Computed values

Within rev-vdW-DF2, the band of the C-H stretch of CH3 bonded to N (one mode per cell) at the reacting site after the step O-H* + Hf(NMe2)4 → O-Hf(NMe2)3* + HNMe2 on Si₀.₅Ge₀.₅(100) with every dimer's Si capped by OH and its Ge by H, the OH groups on alternate sides of the row (1.2 nm² cell) (remark: one random arrangement of the alloy; the product may have lower forms) is found to have an avg. bond length (stretching bonds) of 1.110 Å.

The band of the C-N stretch of N bonded to C and Mo (mixed with the Mo-N stretch of N bonded to C and Mo; the higher in wavenumber of 2 such; one mode per cell) at the reacting site after the step N-H* + Mo(NtBu)2(NMe2)2 → N-Mo(NtBu)2(NMe2)* + HNMe2 on β-Si₃N₄(0001) functionalized with NH₂ at 6.0/nm² and NH at 6.0/nm² (1.5 nm² cell) was studied in DFT-PBEsol (remark: the product may have lower forms), where its avg. bond length (stretching bonds) equals 1.435 Å.